* GeSi₁₁ [C222], Sb_{Ge} center, on 1 of 4 sublattice sites: DFT (r2SCAN) lattice constant a 5.480 Å, lattice constant b 16.41 Å, lattice constant c 5.471 Å, mean distance from the doped site to its 4 nearest neighbours 2.569 Å, change in volume per atom 0.752 %
* VRh₇ [Fm-3m], Va_{Rh}⁰ center (next to 10 Rh and 2 V), Rh-rich case, periodic cell with 32 atoms: DFT-PBEsol (remark: doubtful) formation energy 2.40 eV
* Ga₂Al₃As₃Sb₂ [Imm2]: DFT-PBEsol (remark: without LO-TO splitting) highest zone-center phonon frequency 361 cm⁻¹
* ZrPd₂Zn₂ [P4/mbm]: BEEF-vdW (remark: doubtful) density of states within about 0.2 eV of the Fermi level 0.633 states/eV per atom
* SrCaNI [R-3m]: DFT-PBEsol bulk modulus 51 GPa
* Mo₃Al₈ [C2/m], (100) slab, d_slab = 9.0 Å: DFT (r2SCAN) surface energy 2.44 J/m²
* Sr4Ca6Pd3Ir [P1]: r2SCAN+D3(BJ)+SOC (remark: doubtful: it includes the strain energy of another functional's geometry) energy of mixing from Sr2Ca3Ir2 and Sr2Ca3Pd2 in the C2/m structure -10.03 meV/atom
* WTiMo₂S₈ [P3m1], Va_{S}⁰ center (site 2 of 8), supercell size: 36 atoms, reference: pure elements: MACE-MPA-0 (machine-learned potential) (remark: doubtful: it includes the strain energy of another functional's geometry) formation energy 2.39 eV
* GaAlP2 [R-3m], (11-20) surface, 5.8 Å film: hybrid DFT (HSE06) electron affinity 4.66 eV
* Nb₃WC₄ [Fmm2]: PET-OMat-S (machine-learned potential) energy of mixing from WC and NbC in the P-6m2 structure -20.43 meV/atom
* In2AlPAs2 [I-4m2], (100) surface, 4.2 Å film: DFT (r2SCAN) electron affinity 3.52 eV
* Hg₃Zn₂Se₂Te₃ [Cm], (010) slab, d_slab = 6.5 Å: hybrid DFT (HSE06) electron affinity 3.82 eV
* LiScF4 [I41/a], (001) surface, 10.0 Å film: hybrid DFT (HSE06) mean distance to the nearest neighbour 1.918 Å, distance between the film's outermost nuclei 9.426 Å, shortest distance between two atoms 1.872 Å
* ordered Si₀.₅Ge₀.₂₅Sn₀.₂₅ [R-3m], P_{Si} center (next to 1 Si and 3 Sn), on 1 of 16 sublattice sites: hybrid DFT (HSE06) density of states within about 0.4 eV of the Fermi level 0.166 states/eV per atom
* L12 Ni3Fe [Pm-3m], Si substituting for Ni, 1 in 24: PET-OMat-S (machine-learned potential) substitution energy -0.83 eV
* Ba₃SiS₂O₃ [R3m]: DFT-PBEsol formation energy -2.37 eV per atom
* W₂IrRh, slab model of the (110) surface, ~8 Å thick: DFT (r2SCAN) work function 4.79 eV
* Zr₄Co₃NiGe₄ [I-42m]: DFT (r2SCAN) calculated band gap 0.00 eV
* WCr [P4/nmm], (001) slab, d_slab = 12.0 Å: hybrid DFT (HSE06) work function 4.31 eV
* MnAu₂Al [P6₃/mmc], Al_{Mn}⁰ center, supercell size: 32 atoms, reference: pure elements: DFT (r2SCAN) formation energy 0.20 eV
* Ba₂LaTaO₆ [R-3], S_{O} center, on 1 of 18 sublattice sites: DD-PBE0 calculated widest gap near the Fermi level 4.595 eV, calculated gap between filled and empty levels 4.595 eV
* Y₂C₃N₆ [C2/m], Be_{C} center (site 2 of 2), on 1 of 9 sublattice sites: B3PW91 (remark: doubtful: a hybrid seldom loses a moment, so this one has probably kept a false state from its start) calculated widest gap near the Fermi level 2.239 eV, calculated gap between filled and empty levels 2.239 eV, net spin moment of the cell 0.000 μB, largest spin moment on one atom 0.509 μB
* CdZn6O7 [C2]: DFT-PBEsol formation energy -1.39 eV per atom
* Ta₄RhCo [P4/mcc], (101) slab, d_slab = 3.9 Å: hybrid DFT (HSE06) density of states within about 0.2 eV of the Fermi level 0.564 states/eV per atom
* Ag2IrF6 [P-31m], Pb substituting for Ag, 8.33% Pb: DFT (r2SCAN) (remark: doubtful: the cells may differ in a second way, such as a distortion that only some of them made, so their differences needn't come from the stated change) density of states within about 0.4 eV of the Fermi level 0.236 states/eV per atom, spin polarisation near the Fermi level -84.50 %
* La₂Sb [Pnma]: WC density of states within about 0.4 eV of the Fermi level 1.123 states/eV per atom
* LaAuGe [P-6m2], (11-20) surface, 4.4 Å film: DFT-PBEsol density of states within about 0.2 eV of the Fermi level 0.977 states/eV per atom
* sulphotsumoite (Bi₃Te₂S), Mg_{Bi} center (next to 6 Te), on 1 of 18 sublattice sites: hybrid DFT (HSE06) (remark: doubtful: it includes the strain energy of another functional's geometry) substitution energy -1.50 eV
* CaPdPtGe₂ [Cmme], As_{Ge} center (5-fold site), on 1 of 12 sublattice sites: r2SCAN+SOC (remark: doubtful: it includes the strain energy of another functional's geometry) substitution energy -0.28 eV
* FeCl₃ (ferric chloride) [P1], Zn_{Fe} center (site 1 of 2), on 1 of 8 sublattice sites: vdW-DF-C09 net spin moment of the cell 4.013 μB, largest spin moment on one atom 3.598 μB
* HfWSi [Pnma], Re_{W} center, on 1 of 8 sublattice sites: DFT (r2SCAN) substitution energy -0.01 eV
* BiSbSeTe₂, P_{Sb} center in a sheet, on 1 of 7 sublattice sites: HSE12s (remark: doubtful) electron affinity 4.44 eV